Computed values

compound, method, nearest surface Ru distance from adsorbate C [Å], nearest surface Ru distance from adsorbate H [Å], longest C–C bond in the adsorbed species [Å], longest C-H bond length in the adsorbate [Å]
CH2CHC adsorbed on Ru(10-15), rev-vdW-DF2, 1.99, 1.96, 1.45, 1.15